Relaxed structures from a DFT study of Al on Si's site at the perfect 60° dislocation in Si (Fd-3m)

They can include metastable forms and reference structures, such as a clean host or a free molecule. Learned potentials proposed many of the starting structures, and made any amorphous part.

The defect in the dipole's cell (AlSi575), relaxed in r2SCAN:
576
Lattice="18.2425 -18.9558 -1.0481 21.6862 18.9558 0.6063 0 0 15.3992" pbc="T T T"
Si 23.819 -0.402 -0.18
Si 25.951 0.462 -0.186
Si 17.625 -2.761 -0.064
Si 19.822 -16.2 0.008
Si 22.107 -15.401 0.021
Si 20.049 -6.722 0.049
Si 22.26 -5.924 0.046
Si 15.474 -3.596 0.004
Si 22.091 -3.558 -0.028
Si 24.296 -2.744 -0.013
Si 15.476 -15.435 0.062
Si 15.634 -13.083 0.133
Si 22.273 -13.032 0.07
Si 17.839 -12.251 0.086
Si 24.547 -12.268 0.11
Si 17.889 -9.891 0.105
Si 24.595 -9.873 0.106
Si 20.1 -9.086 0.08
Si 13.499 -6.833 0.143
Si 26.845 -6.645 0.117
Si 15.641 -5.949 0.084
Si 29.077 -3.296 0.141
Si 11.298 -3.176 0.139
Si 13.538 -9.151 0.172
Si 26.852 -9.071 0.165
Si 29.099 -5.755 0.175
Si 11.339 -9.883 0.342
Si 31.538 -2.64 0.34
Si 10.893 -0.928 0.329
Si 32.229 -0.33 0.441
Si 9.129 -6.141 0.48
Si 38.8 -0.424 0.513
Si 34.503 0.394 0.513
Si 6.914 -6.784 0.604
Si 9.145 -3.856 0.588
Si 34.943 2.729 0.725
Si 4.995 -2.744 0.756
Si 30.791 3.839 0.89
Si 33.022 6.768 0.877
Si 5.437 -0.409 0.968
Si 7.711 0.313 1.037
Si 1.148 0.412 0.973
Si 30.807 6.123 1.002
Si 29.046 0.906 1.145
Si 8.4 2.622 1.133
Si 28.597 9.867 1.14
Si 28.638 3.154 1.338
Si 10.842 3.291 1.342
Si 10.841 5.744 1.296
Si 26.438 6.816 1.338
Si 13.09 9.05 1.318
Si 26.398 9.135 1.309
Si 24.304 13.069 1.349
Si 17.675 5.913 1.434
Si 24.292 5.942 1.402
Si 13.097 6.629 1.364
Si 19.887 6.71 1.433
Si 19.836 9.074 1.402
Si 15.344 9.862 1.375
Si 22.047 9.88 1.377
Si 22.097 12.24 1.395
Si 15.389 12.258 1.368
Si 17.666 13.02 1.413
Si 24.463 15.421 1.42
Si 15.622 2.726 1.496
Si 22.307 2.747 1.546
Si 17.83 3.547 1.516
Si 24.455 3.592 1.484
Si 17.85 15.389 1.469
Si 20.13 16.187 1.479
Si 13.974 -0.455 1.673
Si 20.535 -0.412 1.728
Si 16.113 0.389 1.662
Si 22.713 0.404 1.735
Si 27.181 -0.298 1.752
Si 18.753 -15.4 1.943
Si 18.747 -3.568 1.881
Si 25.542 -3.496 1.939
Si 14.373 -2.805 1.922
Si 20.93 -2.761 1.871
Si 16.517 -16.239 1.967
Si 18.928 -13.039 2.001
Si 21.166 -12.237 1.995
Si 21.22 -9.868 2.005
Si 16.794 -9.098 2.035
Si 23.458 -9.078 2.021
Si 16.737 -6.744 2.01
Si 23.421 -6.698 1.983
Si 18.921 -5.929 1.965
Si 25.657 -5.882 2.02
Si 12.361 -3.907 2.045
Si 27.79 -2.613 2.006
Si 14.572 -12.264 2.065
Si 14.61 -9.927 2.094
Si 27.975 -9.918 2.11
Si 30.226 -6.617 2.13
Si 12.435 -6.189 2.12
Si 32.518 -5.88 2.242
Si 10.236 -9.163 2.304
Si 32.637 -3.492 2.278
Si 34.988 -2.764 2.345
Si 31.169 0.705 2.263
Si 10.23 -6.864 2.366
Si 35.5 -0.432 2.436
Si 8.129 -2.949 2.547
Si 37.769 0.379 2.453
Si 5.867 -5.962 2.551
Si 5.944 -3.636 2.649
Si 33.95 3.611 2.666
Si 10.847 -0.895 2.774
Si 31.746 2.931 2.758
Si 34.052 5.941 2.774
Si 2.193 -0.396 2.899
Si 4.48 0.408 2.936
Si 8.57 -0.666 2.958
Si 4.954 2.745 2.994
Si 29.715 6.827 2.976
Si 29.697 9.129 3.037
Si 7.3 3.468 3.059
Si 7.42 5.859 3.092
Si 27.549 6.044 3.244
Si 9.709 6.602 3.197
Si 11.964 9.904 3.219
Si 25.309 9.935 3.227
Si 12.149 2.626 3.322
Si 14.287 5.874 3.309
Si 16.521 6.692 3.347
Si 23.187 6.734 3.322
Si 16.481 9.072 3.31
Si 23.135 9.087 3.296
Si 18.721 9.859 3.327
Si 18.774 12.228 3.336
Si 25.347 12.262 3.26
Si 21.015 13.029 3.332
Si 25.557 2.795 3.42
Si 14.398 3.492 3.386
Si 21.174 3.557 3.45
Si 27.648 3.719 3.37
Si 21.005 5.917 3.365
Si 21.2 15.39 3.393
Si 23.441 16.221 3.374
Si 12.69 0.308 3.502
Si 18.99 2.749 3.463
Si 17.218 -0.423 3.629
Si 19.381 0.401 3.622
Si 23.925 -0.391 3.681
Si 26.095 0.486 3.682
Si 15.48 -3.601 3.849
Si 22.106 -3.552 3.813
Si 17.626 -2.767 3.793
Si 24.325 -2.741 3.835
Si 19.82 -16.196 3.859
Si 15.46 -15.434 3.898
Si 22.102 -15.393 3.869
Si 22.271 -13.027 3.919
Si 17.838 -12.253 3.934
Si 20.1 -9.085 3.928
Si 20.05 -6.718 3.895
Si 15.639 -5.956 3.939
Si 22.264 -5.921 3.895
Si 11.221 -2.996 3.854
Si 15.627 -13.079 3.971
Si 24.545 -12.264 3.958
Si 17.888 -9.891 3.953
Si 24.593 -9.871 3.955
Si 26.85 -9.073 4.015
Si 13.511 -6.873 4.048
Si 26.839 -6.647 3.969
Si 29.092 -5.762 4.031
Si 29.075 -3.312 3.979
Si 13.541 -9.184 4.052
Si 11.336 -9.907 4.197
Si 31.504 -2.645 4.19
Si 32.056 -0.308 4.207
Si 9.138 -6.095 4.317
Si 34.4 0.404 4.324
Si 6.924 -6.757 4.446
Si 9.138 -3.797 4.413
Si 38.806 -0.43 4.366
Si 5.023 -2.745 4.622
Si 34.918 2.73 4.559
Si 33.012 6.74 4.735
Si 1.134 0.418 4.816
Si 30.799 3.78 4.766
Si 5.54 -0.42 4.858
Si 30.798 6.078 4.864
Si 7.882 0.293 4.975
Si 8.434 2.629 4.993
Si 28.6 9.891 4.984
Si 26.426 6.856 5.133
Si 26.394 9.167 5.129
Si 10.858 3.301 5.2
Si 10.848 5.751 5.15
Si 24.293 5.946 5.24
Si 13.099 6.638 5.212
Si 13.087 9.064 5.166
Si 15.344 9.862 5.226
Si 22.049 9.879 5.23
Si 22.1 12.24 5.248
Si 15.39 12.255 5.225
Si 24.311 13.064 5.21
Si 15.612 2.722 5.343
Si 28.715 2.976 5.327
Si 24.447 3.594 5.327
Si 17.673 5.909 5.286
Si 19.887 6.706 5.287
Si 19.837 9.071 5.254
Si 17.665 13.016 5.263
Si 17.836 15.383 5.313
Si 24.483 15.419 5.282
Si 20.12 16.184 5.323
Si 22.3 2.752 5.386
Si 17.827 3.541 5.368
Si 13.842 -0.501 5.496
Si 16.01 0.375 5.498
Si 22.711 0.408 5.548
Si 20.546 -0.413 5.554
Si 18.753 -3.571 5.728
Si 20.934 -2.761 5.713
Si 27.242 -0.323 5.678
Si 16.502 -16.235 5.81
Si 18.745 -15.403 5.792
Si 21.164 -12.24 5.847
Si 23.417 -6.702 5.836
Si 18.929 -5.93 5.816
Si 12.289 -3.738 5.809
Si 25.538 -3.505 5.795
Si 14.375 -2.809 5.761
Si 18.923 -13.042 5.851
Si 14.59 -12.277 5.921
Si 21.217 -9.871 5.855
Si 16.799 -9.096 5.885
Si 23.456 -9.083 5.873
Si 16.745 -6.741 5.86
Si 12.387 -6.063 5.936
Si 25.653 -5.889 5.876
Si 27.792 -2.644 5.851
Si 14.627 -9.951 5.954
Si 27.975 -9.913 5.962
Si 30.224 -6.609 5.991
Si 10.239 -9.145 6.144
Si 32.516 -5.87 6.092
Si 32.634 -3.478 6.131
Si 10.221 -6.843 6.205
Si 34.986 -2.759 6.19
Si 35.459 -0.421 6.248
Si 31.367 0.648 6.226
Si 37.748 0.383 6.284
Si 5.884 -5.958 6.407
Si 8.19 -2.948 6.421
Si 29.088 0.877 6.411
Si 5.987 -3.628 6.514
Si 33.994 3.62 6.53
Si 31.807 2.931 6.634
Si 34.07 5.946 6.63
Si 2.174 -0.392 6.727
Si 4.441 0.419 6.745
Si 4.952 2.751 6.835
Si 29.706 6.848 6.815
Si 8.771 -0.724 6.915
Si 7.3 3.483 6.899
Si 7.419 5.87 6.938
Si 29.7 9.147 6.877
Si 9.709 6.609 7.046
Si 27.574 3.889 7.135
Si 27.501 6.171 7.061
Si 23.142 9.084 7.147
Si 11.964 9.909 7.072
Si 25.327 9.91 7.087
Si 25.364 12.248 7.116
Si 12.152 2.595 7.181
Si 14.395 3.482 7.237
Si 14.284 5.865 7.156
Si 21.014 5.914 7.216
Si 16.517 6.687 7.197
Si 23.199 6.73 7.173
Si 16.479 9.068 7.16
Si 18.718 9.856 7.176
Si 18.771 12.225 7.186
Si 21.01 13.027 7.18
Si 21.192 15.387 7.234
Si 23.427 16.225 7.211
Si 18.996 2.747 7.313
Si 25.552 2.801 7.252
Si 21.182 3.553 7.303
Si 17.22 -0.419 7.445
Si 12.753 0.281 7.425
Si 23.815 -0.403 7.512
Si 19.397 0.399 7.453
Si 25.949 0.46 7.495
Si 17.625 -2.761 7.636
Si 19.822 -16.2 7.706
Si 22.107 -15.401 7.719
Si 20.049 -6.722 7.748
Si 22.26 -5.925 7.748
Si 15.474 -3.596 7.704
Si 22.092 -3.559 7.656
Si 24.296 -2.744 7.679
Si 15.475 -15.435 7.762
Si 15.633 -13.084 7.832
Si 22.273 -13.032 7.769
Si 17.839 -12.252 7.786
Si 24.547 -12.268 7.811
Si 17.889 -9.891 7.804
Si 24.595 -9.873 7.808
Si 20.1 -9.086 7.78
Si 13.499 -6.833 7.843
Si 26.844 -6.645 7.825
Si 15.641 -5.949 7.784
Si 29.068 -3.294 7.835
Si 11.298 -3.176 7.841
Si 13.539 -9.151 7.872
Si 26.851 -9.072 7.869
Si 29.096 -5.754 7.896
Si 11.339 -9.883 8.041
Si 10.893 -0.928 8.029
Si 31.532 -2.641 8.062
Si 32.224 -0.331 8.148
Si 9.129 -6.141 8.18
Si 38.8 -0.424 8.207
Si 34.499 0.393 8.217
Si 6.914 -6.784 8.304
Si 9.145 -3.856 8.289
Si 34.942 2.728 8.426
Si 4.995 -2.744 8.455
Si 30.791 3.84 8.592
Si 33.022 6.768 8.577
Si 5.437 -0.409 8.667
Si 7.711 0.313 8.736
Si 1.148 0.412 8.669
Si 30.807 6.124 8.701
Si 8.4 2.622 8.832
Si 28.597 9.866 8.84
Si 29.037 0.905 8.859
Si 28.639 3.155 9.04
Si 10.842 3.291 9.041
Si 10.841 5.744 8.995
Si 26.438 6.816 9.038
Si 13.09 9.048 9.009
Si 26.398 9.135 9.009
Si 24.304 13.068 9.048
Si 17.676 5.912 9.134
Si 24.295 5.935 9.099
Si 13.097 6.628 9.055
Si 19.888 6.709 9.133
Si 19.836 9.073 9.101
Si 15.343 9.863 9.074
Si 22.047 9.879 9.076
Si 22.097 12.239 9.095
Si 15.388 12.26 9.076
Si 17.665 13.02 9.11
Si 24.463 15.42 9.118
Si 15.623 2.725 9.195
Si 22.31 2.746 9.244
Si 17.832 3.546 9.216
Si 24.461 3.583 9.18
Si 17.849 15.388 9.155
Si 20.129 16.187 9.168
Si 13.975 -0.455 9.373
Si 20.538 -0.413 9.425
Si 27.153 -0.288 9.428
Si 16.115 0.389 9.362
Si 22.716 0.403 9.433
Si 18.755 -15.4 9.642
Si 18.754 -3.567 9.578
Si 25.532 -3.487 9.621
Si 14.375 -2.805 9.623
Si 20.939 -2.761 9.567
Si 16.52 -16.238 9.665
Si 18.928 -13.039 9.7
Si 21.166 -12.237 9.695
Si 21.22 -9.868 9.704
Si 16.794 -9.098 9.734
Si 23.457 -9.078 9.722
Si 16.738 -6.743 9.71
Si 23.426 -6.696 9.685
Si 18.923 -5.928 9.665
Si 25.66 -5.878 9.728
Si 12.362 -3.906 9.745
Si 27.741 -2.575 9.667
Si 14.573 -12.264 9.765
Si 14.61 -9.926 9.794
Si 27.975 -9.922 9.812
Si 30.227 -6.643 9.843
Si 12.435 -6.189 9.82
Si 32.514 -5.875 9.947
Si 10.236 -9.163 10.004
Si 32.666 -3.484 9.993
Si 35.005 -2.767 10.034
Si 31.168 0.699 9.976
Si 10.23 -6.864 10.066
Si 35.509 -0.432 10.134
Si 37.774 0.379 10.15
Si 8.128 -2.948 10.247
Si 5.866 -5.962 10.251
Si 5.942 -3.636 10.35
Si 33.95 3.611 10.368
Si 10.847 -0.895 10.474
Si 31.746 2.928 10.458
Si 34.053 5.941 10.474
Si 2.192 -0.396 10.597
Si 4.479 0.407 10.634
Si 8.569 -0.666 10.658
Si 4.953 2.744 10.693
Si 29.715 6.826 10.676
Si 29.697 9.128 10.737
Si 7.299 3.467 10.758
Si 7.419 5.857 10.792
Si 27.549 6.044 10.945
Si 9.708 6.6 10.896
Si 11.971 9.891 10.909
Si 25.309 9.935 10.927
Si 12.149 2.626 11.021
Si 14.286 5.875 11.006
Si 16.521 6.692 11.045
Si 23.19 6.729 11.021
Si 16.481 9.072 11.009
Si 23.136 9.084 10.996
Si 18.72 9.86 11.025
Si 18.773 12.229 11.035
Si 25.346 12.262 10.96
Si 21.014 13.029 11.029
Si 25.557 2.79 11.123
Si 14.398 3.494 11.084
Si 21.177 3.557 11.149
Si 27.646 3.719 11.071
Si 21.006 5.916 11.065
Si 21.196 15.391 11.088
Si 23.438 16.221 11.07
Si 12.691 0.308 11.201
Si 18.993 2.747 11.163
Si 17.221 -0.422 11.329
Si 19.386 0.4 11.322
Si 23.924 -0.392 11.381
Si 26.093 0.483 11.384
Si 15.485 -3.601 11.549
Si 22.112 -3.55 11.513
Si 17.633 -2.766 11.492
Si 24.329 -2.741 11.535
Si 19.819 -16.198 11.558
Si 15.469 -15.428 11.597
Si 22.1 -15.396 11.569
Si 22.268 -13.032 11.618
Si 17.841 -12.25 11.633
Si 20.102 -9.083 11.628
Si 20.053 -6.717 11.595
Si 15.64 -5.956 11.639
Si 22.266 -5.92 11.595
Si 11.221 -2.996 11.553
Si 15.632 -13.075 11.671
Si 24.54 -12.271 11.657
Si 17.89 -9.889 11.653
Si 24.589 -9.882 11.655
Si 26.839 -9.083 11.715
Si 13.512 -6.873 11.747
Si 26.852 -6.668 11.67
Si 29.097 -5.799 11.733
Al 29.102 -3.28 11.668
Si 13.542 -9.184 11.751
Si 11.336 -9.907 11.897
Si 31.569 -2.615 11.904
Si 32.108 -0.301 11.91
Si 9.138 -6.095 12.017
Si 34.425 0.422 12.025
Si 6.924 -6.757 12.146
Si 9.137 -3.797 12.113
Si 38.808 -0.43 12.065
Si 5.019 -2.745 12.321
Si 34.932 2.74 12.259
Si 33.012 6.74 12.435
Si 1.134 0.417 12.515
Si 30.798 3.78 12.466
Si 5.537 -0.42 12.557
Si 30.798 6.077 12.564
Si 7.88 0.292 12.674
Si 8.433 2.628 12.693
Si 28.6 9.891 12.684
Si 10.847 5.75 12.85
Si 26.425 6.856 12.833
Si 26.394 9.167 12.829
Si 10.857 3.3 12.899
Si 24.294 5.944 12.942
Si 13.099 6.636 12.911
Si 13.088 9.059 12.865
Si 15.343 9.861 12.925
Si 22.048 9.879 12.928
Si 22.099 12.24 12.947
Si 15.391 12.255 12.924
Si 24.309 13.065 12.909
Si 15.612 2.725 13.043
Si 28.716 2.972 13.026
Si 24.449 3.59 13.031
Si 17.672 5.909 12.985
Si 19.886 6.707 12.986
Si 19.835 9.073 12.953
Si 17.666 13.016 12.962
Si 17.842 15.383 13.011
Si 24.478 15.42 12.982
Si 20.122 16.184 13.022
Si 22.301 2.752 13.088
Si 17.828 3.541 13.067
Si 13.843 -0.5 13.196
Si 16.011 0.377 13.197
Si 22.715 0.408 13.25
Si 20.55 -0.413 13.257
Si 18.758 -3.57 13.43
Si 20.942 -2.761 13.416
Si 27.222 -0.323 13.4
Si 16.506 -16.234 13.51
Si 18.747 -15.403 13.492
Si 21.164 -12.24 13.546
Si 23.422 -6.702 13.534
Si 18.931 -5.929 13.515
Si 12.29 -3.738 13.508
Si 25.531 -3.499 13.512
Si 14.377 -2.809 13.46
Si 18.924 -13.042 13.551
Si 14.591 -12.277 13.62
Si 21.217 -9.871 13.555
Si 16.8 -9.096 13.585
Si 23.455 -9.083 13.571
Si 16.746 -6.74 13.56
Si 12.387 -6.063 13.636
Si 25.657 -5.887 13.567
Si 27.752 -2.624 13.59
Si 14.628 -9.95 13.654
Si 27.976 -9.917 13.659
Si 30.228 -6.635 13.676
Si 10.239 -9.146 13.844
Si 32.515 -5.867 13.788
Si 32.675 -3.471 13.822
Si 10.221 -6.843 13.905
Si 35.007 -2.761 13.901
Si 35.471 -0.42 13.948
Si 31.373 0.647 13.916
Si 37.754 0.383 13.986
Si 5.883 -5.957 14.107
Si 8.189 -2.948 14.121
Si 29.089 0.866 14.097
Si 5.986 -3.627 14.213
Si 33.994 3.621 14.229
Si 31.808 2.928 14.332
Si 34.07 5.946 14.329
Si 2.172 -0.392 14.428
Si 4.44 0.418 14.445
Si 4.952 2.75 14.535
Si 29.706 6.847 14.514
Si 8.77 -0.723 14.615
Si 7.299 3.482 14.599
Si 7.418 5.867 14.637
Si 29.7 9.146 14.577
Si 9.708 6.607 14.746
Si 27.573 3.886 14.833
Si 27.502 6.169 14.76
Si 23.141 9.086 14.846
Si 11.971 9.897 14.78
Si 25.326 9.911 14.787
Si 25.364 12.248 14.816
Si 12.152 2.595 14.88
Si 14.393 3.484 14.938
Si 14.282 5.868 14.858
Si 21.013 5.915 14.916
Si 16.516 6.688 14.897
Si 23.198 6.732 14.872
Si 16.478 9.068 14.859
Si 18.717 9.857 14.876
Si 18.771 12.226 14.886
Si 21.01 13.027 14.88
Si 21.188 15.388 14.938
Si 23.424 16.225 14.914
Si 18.995 2.748 15.013
Si 25.549 2.803 14.966
Si 21.181 3.554 15.002
Si 17.219 -0.418 15.145
Si 12.753 0.282 15.124
Si 19.396 0.4 15.153
